Simulation summary

## pristine (1̄11) facet of m-ZrO₂, surface Zr atom (bonded to 6 O, and to I of the adsorbate; 1.3 Å below the adsorbate-free surface's top heavy atom) beside reacted HI (split into I (on Zr) and H (on O)), coverage 0.75 per nm²
PBEsol ΔSCF on r2SCAN+rVV10 geometries results
remark: its lab check passed, but had no case like this; its calibration, in a metal, may not carry over; other products may be lower; less sure for a transition metal in a compound
E_B(Zr 3d5/2) (adsorbate-free surface E_vac = 0, calibrated to one experimental line): 186.37 eV